First-principles data

| Crystal | Symmetry | System | Functional | Remark | Minimum H ion energy to give the threshold recoil (for any lasting damage) [eV] | Minimum He ion energy to give the threshold recoil (for any lasting damage) [eV] | Minimum B ion energy to give the threshold recoil (for any lasting damage) [eV] | Minimum F ion energy to give the threshold recoil (for any lasting damage) [eV] | Minimum Ar ion energy to give the threshold recoil (for any lasting damage) [eV] | Minimum As ion energy to give the threshold recoil (for any lasting damage) [eV] |
|---|---|---|---|---|---|---|---|---|---|---|
| boron nitride | #216 | B recoil, bonded to 4 N, 184-atom cell at 0 K, kicked along [0.34 0.92 -1], 49° from pointing at a bonded neighbour, on a line that passes 0.6 Å from the B atom 2.5 Å ahead | r2SCAN molecular dynamics | not checked against measurements; from the kinematics of one head-on collision with a free atom | 227 | 89.8 | 70.8 | 76.6 | 106 | 161 |
| indium(III) phosphide | #216 | P recoil, bonded to 4 In, 144-atom cell at 0 K, kicked along [-0.08 -1 -0.75], 33° from pointing at a bonded neighbour, on a line that passes 0.7 Å from the P atom 4.1 Å ahead | r2SCAN molecular dynamics | not checked against measurements; from the kinematics of one head-on collision with a free atom | 123 | 37.0 | 19.6 | 15.9 | 15.2 | 18.1 |